Computed values

Formula & Space group & System & Functional & Volume [Å³ per atom] \\
\hline
Pb$_{4}$S$_{2}$SeTe & Pm, #6 & - & PET-OMAD-S (machine-learned potential) & 29 \\
YTaGe$_{2}$ & Pmc2$_{1}$, #26 & - & DFT-PBE & 19 \\
ZnCdS$_{2}$ & Pmmn, #59 & 4 + 4 superlattice & PET-MAD-S 1.6 (machine-learned potential) & 18 \\
SrCaN & P2/m, #10 & 1 + 1 superlattice & PET-OMat-S (machine-learned potential) & 27 \\
YNiO3 & P63/mmc & - & PET-OMat-S (machine-learned potential) & 12 \\
InGaNAs & P3m1, #156 & - & MACE-MPA-0 (machine-learned potential) & 20 \\
NaAgAuAs & C2/m, #12 & 2 + 2 superlattice & DFT-PBE & 21 \\
PdNiTe$_{2}$Se$_{2}$ & P2/m, #10 & 1 + 1 superlattice & DFT-PBEsol & 21 \\
In$_{2}$AlGaP$_{4}$ & P$\bar{4}$m2, #115 & 2 + 2 superlattice & DFT-PBEsol & 23 \\
CsSnICl$_{2}$ & P4/mmm, #123 & - & DFT-PBE & 40 \\
YSc$_{2}$N$_{3}$ & P$\bar{3}$m1, #164 & - & DFT-PBE & 13 \\
CsLuSeS & P2$_{1}$/m, #11 & 2 + 2 superlattice & SevenNet-l3i5 (machine-learned potential) & 30 \\